Calculated properties

Sc3PdNi2 [P4/mmm, tetragonal], (101) slab, 12.0 Å film by r²SCAN+rVV10 → average DOS within approximately ±0.2 eV of the Fermi level 0.696 states/eV per atom
Sc4HfAl2 [R-3m, rhombohedral], (11-20) slab, 9.6 Å film by HISS → average DOS within approximately ±0.2 eV of the Fermi level 0.617 states/eV per atom
MgWRh2 [P4/mmm, tetragonal], (110) slab, 10.1 Å film by WC → average DOS within approximately ±0.2 eV of the Fermi level 0.614 states/eV per atom
BaAu4As2 [C2/m, monoclinic] by PBEsol → average DOS within approximately ±0.2 eV of the Fermi level 0.283 states/eV per atom
BaRuP [P4/nmm, tetragonal], (100) slab, 8.1 Å film by vdW-DF2 → average DOS within approximately ±0.2 eV of the Fermi level 0.983 states/eV per atom
Ti3Au5 [P4/mmm, tetragonal], (110) slab, 12.0 Å film by r2SCAN → average DOS within approximately ±0.2 eV of the Fermi level 0.607 states/eV per atom, spin polarization near EF 6.94 %, highest spin moment of any atom 1.204 Bohr magnetons
iridium monoboride (IrB), thin film exposing the (100) face, about 8 Å thick, with Pt for the outermost Ir by LDA → average DOS within approximately ±0.2 eV of the Fermi level 0.365 states/eV per atom
Ni4Al [Imma, orthorhombic], (001) slab, 5.9 Å film by PBEsol+SOC → average DOS within approximately ±0.2 eV of the Fermi level 1.247 states/eV per atom, highest spin moment of any atom 0.330 Bohr magnetons, largest orbital moment magnitude on any atom 0.039 Bohr magnetons
CoCuIn3 [P3m1, trigonal], (11-20) slab, 4.4 Å film by LDA (remark: doubtful) → average DOS within approximately ±0.2 eV of the Fermi level 0.745 states/eV per atom
Y3Au2Ga [P4/mmm, tetragonal], (110) slab, 5.0 Å film by HSE06 → average DOS within approximately ±0.2 eV of the Fermi level 1.020 states/eV per atom
LaZnRhGe2 [I-4m2], (100) surface, 4.2 Å film by HSE06 (remark: doubtful) → average DOS within approximately ±0.2 eV of the Fermi level 0.577 states/eV per atom
SrAuZn3 [I4mm, tetragonal], (100) slab, 8.5 Å film by HISS → average DOS within approximately ±0.2 eV of the Fermi level 0.453 states/eV per atom
InGa4Al [C2/m, monoclinic], (100) slab, 13.5 Å film by HSE06 (remark: doubtful) → average DOS within approximately ±0.2 eV of the Fermi level 0.318 states/eV per atom
Mg3Hf3Zr [P63/m, hexagonal], (0001) slab, 4.9 Å film by N12 → average DOS within approximately ±0.2 eV of the Fermi level 1.150 states/eV per atom
Sn4S5 [I4/m, tetragonal] by HSE06 → average DOS within approximately ±0.2 eV of the Fermi level 0.321 states/eV per atom
CuClI [P-1, triclinic], (100) slab, 8.1 Å film by HSE06 → average DOS within approximately ±0.2 eV of the Fermi level 0.723 states/eV per atom